DFT results

| compound | case | method | remark | result |
|---|---|---|---|---|
| vitreous Ta$_2$O$_5$ | one triplet O2 molecule | transition-state theory on PBE0-D3(BJ) on r2SCAN+rVV10 geometries | not checked against measurements; a learned potential made the glass; the search can miss sites where the gas takes an electron or reacts; uncertain by an order of magnitude or more; a real film may be far more permeable; in some cells the barrier is only a lower bound for its path, or one of the path's saddles is unconfirmed, so the barrier may be too low, or a lower path may be missing, or the gas only turns or shifts at the saddle, or the top is approximate, as no saddle converged | dilute-gas permeability at 25 °C (log10 of the value in mol/(m s Pa), median of 5 cells) -57.6; dilute-gas permeability at 200 °C (log10 of the value in mol/(m s Pa), median of 5 cells) -42.2; dilute-gas permeability at 400 °C (log10 of the value in mol/(m s Pa), median of 5 cells) -34.3 |
| vitreous GeSe$_2$ | one CO2 molecule | transition-state theory on r2SCAN+rVV10 | not checked against measurements; a learned potential made the glass; uncertain by an order of magnitude or more; a real film may be far more permeable; in some cells counted from a lower form of the glass, or the top is approximate, as no saddle converged | dilute-gas permeability at 200 °C (log10 of the value in mol/(m s Pa), median of 5 cells) -20.1; dilute-gas permeability at 400 °C (log10 of the value in mol/(m s Pa), median of 5 cells) -18.6 |
| amorphous SiOₓ with x = 1.75 (modelled as Si40O70) | one HF molecule, at one cell's bottleneck, in a ring of 8 Si and 7 O atoms, centred 2.48 Å from the nearest atom of the undisturbed glass, closest contact H to O 1.66 Å | transition-state theory on r2SCAN+rVV10 | not checked against measurements; the glass is a bond-switching model; uncertain by an order of magnitude or more; a real film may be far more permeable | base-10 logarithm of the gas permeability of that cell in mol/(m·s·Pa) at 200 °C in the dilute limit -13.3; base-10 logarithm of the gas permeability of that cell in mol/(m·s·Pa) at 400 °C in the dilute limit -13.8; base-10 logarithm of the gas permeability of that cell in mol/(m·s·Pa) at 900 °C in the dilute limit -14.1 |
| vitreous Ga$_2$O$_3$ | one Ar atom, bottleneck of one cell, d(center–nearest atom) = 1.81 Å in the unperturbed host, guest–host d$_{min}$ = 2.50 Å for Ar···O | transition-state theory on r2SCAN+rVV10 | not checked against measurements; a learned potential made the glass; bonds of the glass change; what the saddle joins is unconfirmed; a lower path may be missing; the top is approximate, as no saddle converged; uncertain by an order of magnitude or more; a real film may be far more permeable | base-10 logarithm of the gas permeability of that cell in mol/(m·s·Pa) at 25 °C in the dilute limit -99.9; base-10 logarithm of the gas permeability of that cell in mol/(m·s·Pa) at 200 °C in the dilute limit -68.2; base-10 logarithm of the gas permeability of that cell in mol/(m·s·Pa) at 400 °C in the dilute limit -52.1 |
| amorphous As2Se3 | one N2 molecule, at one cell's bottleneck, centred 2.19 Å from the nearest atom of the undisturbed glass, closest contact N to As 2.99 Å | transition-state theory on r2SCAN+rVV10 | not checked against measurements; a learned potential made the glass; what the saddle joins is unconfirmed; the barrier is only a lower bound for its path; uncertain by an order of magnitude or more; a real film may be far more permeable | base-10 logarithm of the gas permeability of that cell in mol/(m·s·Pa) at 25 °C in the dilute limit -31.4; base-10 logarithm of the gas permeability of that cell in mol/(m·s·Pa) at 200 °C in the dilute limit -25.2; base-10 logarithm of the gas permeability of that cell in mol/(m·s·Pa) at 400 °C in the dilute limit -21.9 |
| vitreous Y$_2$O$_3$ | one H2 molecule | transition-state theory on rev-vdW-DF2 on r2SCAN+rVV10 geometries | not checked against measurements; a learned potential made the glass; for the intact gas, which may also react with the glass; uncertain by an order of magnitude or more; a real film may be far more permeable; in some cells counted from a lower form of the glass, or a lower path may be missing | dilute-gas permeability at 25 °C (log10 of the value in mol/(m s Pa), median of 5 cells) -42.6; dilute-gas permeability at 200 °C (log10 of the value in mol/(m s Pa), median of 5 cells) -31.9; dilute-gas permeability at 400 °C (log10 of the value in mol/(m s Pa), median of 5 cells) -26.5 |
| vitreous Na$_2$Si$_2$O$_5$ | one He atom, at one cell's bottleneck, in a ring of 1 Na, 5 Si and 6 O atoms, centred 1.51 Å from the nearest atom of the undisturbed glass, closest contact He to Na 2.01 Å | transition-state theory on r2SCAN+rVV10 | not checked against measurements; a learned potential made the glass; the top is approximate, as no saddle converged; uncertain by an order of magnitude or more; a real film may be far more permeable | base-10 logarithm of the gas permeability of that cell in mol/(m·s·Pa) at 25 °C in the dilute limit -24.2; base-10 logarithm of the gas permeability of that cell in mol/(m·s·Pa) at 200 °C in the dilute limit -20.0; base-10 logarithm of the gas permeability of that cell in mol/(m·s·Pa) at 400 °C in the dilute limit -17.9 |
| vitreous GeO$_2$ | one Ar atom, at one cell's bottleneck, in a ring of 7 Ge and 7 O atoms, centred 1.51 Å from the nearest atom of the undisturbed glass, closest contact Ar to O 2.69 Å | transition-state theory on r2SCAN+rVV10 | not checked against measurements; a learned potential made the glass; uncertain by an order of magnitude or more; a real film may be far more permeable | base-10 logarithm of the gas permeability of that cell in mol/(m·s·Pa) at 25 °C in the dilute limit -41.3; base-10 logarithm of the gas permeability of that cell in mol/(m·s·Pa) at 200 °C in the dilute limit -31.2; base-10 logarithm of the gas permeability of that cell in mol/(m·s·Pa) at 400 °C in the dilute limit -26.0 |
| vitreous Y$_2$Si$_2$O$_7$ | one Ar atom | transition-state theory on rev-vdW-DF2 on r2SCAN+rVV10 geometries | not checked against measurements; a learned potential made the glass; uncertain by an order of magnitude or more; a real film may be far more permeable; in some cells one of the path's saddles is unconfirmed, so the barrier may be too low, or a lower path may be missing | dilute-gas permeability at 25 °C (log10 of the value in mol/(m s Pa), median of 5 cells) -77.2; dilute-gas permeability at 200 °C (log10 of the value in mol/(m s Pa), median of 5 cells) -53.9; dilute-gas permeability at 400 °C (log10 of the value in mol/(m s Pa), median of 5 cells) -42.1; dilute-gas permeability at 900 °C (log10 of the value in mol/(m s Pa), median of 5 cells) -30.2 |
| amorphous SiO$_2$ (OH/Si = 1/6, modeled as Si$_{36}$O$_{75}$H$_6$) | one Cl2 molecule, at one cell's bottleneck, in a ring of 8 Si and 8 O atoms, centred 0.69 Å from the nearest atom of the undisturbed glass, closest contact Cl to H 2.17 Å | transition-state theory on r2SCAN+rVV10 | not checked against measurements; the glass is a bond-switching model; a lower path may be missing; uncertain by an order of magnitude or more; a real film may be far more permeable | base-10 logarithm of the gas permeability of that cell in mol/(m·s·Pa) at 200 °C in the dilute limit -40.3; base-10 logarithm of the gas permeability of that cell in mol/(m·s·Pa) at 400 °C in the dilute limit -33.2 |
| vitreous HfAl$_2$O$_5$ | one Kr atom, at one cell's bottleneck, in a ring of 5 Al and 5 O atoms, centred 1.17 Å from the nearest atom of the undisturbed glass, closest contact Kr to Al 2.48 Å | transition-state theory on r2SCAN+rVV10 | not checked against measurements; a learned potential made the glass; bonds of the glass change; a lower path may be missing; uncertain by an order of magnitude or more; a real film may be far more permeable | base-10 logarithm of the gas permeability of that cell in mol/(m·s·Pa) at 25 °C in the dilute limit -116.2; base-10 logarithm of the gas permeability of that cell in mol/(m·s·Pa) at 200 °C in the dilute limit -78.7; base-10 logarithm of the gas permeability of that cell in mol/(m·s·Pa) at 400 °C in the dilute limit -59.7 |
| hydrogenated a-Si containing 10 atomic percent hydrogen (represented by H$_{12}$Si$_{108}$) | one Kr atom, at one cell's bottleneck, in a ring of 8 Si atoms, centred 2.17 Å from the nearest atom of the undisturbed glass, closest contact Kr to Si 2.82 Å | transition-state theory on r2SCAN+rVV10 | not checked against measurements; a learned potential made the glass; bonds of the glass change; a lower path may be missing; uncertain by an order of magnitude or more; a real film may be far more permeable | base-10 logarithm of the gas permeability of that cell in mol/(m·s·Pa) at 25 °C in the dilute limit -107.9; base-10 logarithm of the gas permeability of that cell in mol/(m·s·Pa) at 200 °C in the dilute limit -73.4; base-10 logarithm of the gas permeability of that cell in mol/(m·s·Pa) at 400 °C in the dilute limit -55.9 |